When TlBeInF₄ in P2₁/m, monoclinic is calculated with r2SCAN meta-GGA, the mean Bader basin volume (Tl) is 29.0 Å³, the mean Bader basin volume (Be) is 1.3 Å³, the mean Bader basin volume (In) is 26.9 Å³ and the mean Bader basin volume (F) is 14.8 Å³.
We ran r2SCAN meta-GGA on Ca₂Pd₃O₈ in R-3m, rhombohedral and found that its electrons per atom (filled shells, Pd 4d) is 7.9, its band centre from the valence band top (filled shells, Pd 4d) is -3.83 eV, its electrons per atom (filled shells, O 2p) is 4.9 and its band centre from the valence band top (filled shells, O 2p) is -2.94 eV.
We ran r2SCAN+U on RbNiPdF₆ in C2, monoclinic and found that its formation energy is -2.12 eV/atom.
We ran r2SCAN+rVV10 on BaAg₂Br₄ in I-42d, tetragonal and found that its field gradient Vzz (Br) is -11.9 ×10²¹ V/m², its field gradient's asymmetry (Br) is 0.91, its quadrupole coupling size (Br) is 88.7 MHz and its highest NQR line (Br) is 50.1 MHz.